{"formula": "Zn2SiO4", "sg": "Pbca", "case": "Cu on Si's site", "xc": "the study of a defect (r2SCAN, against HSE06's band edges)", "defect formation energy at mid-gap under the most favorable growth conditions [eV]": 3.22}
{"formula": "HfTaN3", "sg": "Pnma, no. 62", "case": "lead dopant on a tantalum site (PbTa)", "xc": "the study of a defect (r2SCAN, against HSE06's band edges)", "defect formation energy at mid-gap under the most favorable growth conditions [eV]": 6.26, "defect formation energy at mid-gap on the lowest-energy site under the most favorable growth conditions [eV]": 6.26}
{"formula": "Ag2HgSiTe2Se2", "sg": "C2, no. 5", "case": "aluminum interstitial defect (Al_i)", "xc": "the study of a defect (r2SCAN+rVV10, against HSE06's band edges)", "defect formation energy at mid-gap under the most favorable growth conditions [eV]": 1.88, "ΔEf of the interstitial (EF at mid-gap, μ of the pure element) [eV]": 0.53}
{"formula": "orthorhombic bismuth(III) selenide", "case": "germanium dopant on a bismuth site (GeBi)", "xc": "the study of a defect (r2SCAN+rVV10, against HSE06's band edges)", "defect formation energy at mid-gap under the most favorable growth conditions [eV]": 0.55, "defect formation energy at mid-gap on the lowest-energy site under the most favorable growth conditions [eV]": 0.54}
{"formula": "Bi4As2Se3", "sg": "P-3m1", "case": "Cr on Bi's site", "xc": "the study of a defect (r2SCAN+rVV10, against HSE06's band edges)", "defect formation energy at mid-gap under the most favorable growth conditions [eV]": 0.85, "defect formation energy at mid-gap on the lowest-energy site under the most favorable growth conditions [eV]": 0.85}
{"formula": "alpha-strontium metasilicate", "case": "sodium interstitial defect (Na_i)", "xc": "the study of a defect (r2SCAN, against HSE06's band edges)", "defect formation energy at mid-gap under the most favorable growth conditions [eV]": -0.71, "ΔEf of the interstitial (EF at mid-gap, μ of the pure element) [eV]": -1.15}
{"formula": "Ag3SbS4", "sg": "Pmn2_1, no. 31", "case": "zinc interstitial defect (Zn_i)", "xc": "the study of a defect (r2SCAN, against HSE06's band edges)", "defect formation energy at mid-gap under the most favorable growth conditions [eV]": 1.76, "ΔEf of the interstitial (EF at mid-gap, μ of the pure element) [eV]": -0.20}
{"formula": "BiSb7Te12", "sg": "C2/m, no. 12", "case": "tin dopant on an antimony site (SnSb)", "xc": "the study of a defect (r2SCAN+rVV10, against HSE06's band edges)", "defect formation energy at mid-gap under the most favorable growth conditions [eV]": -0.20}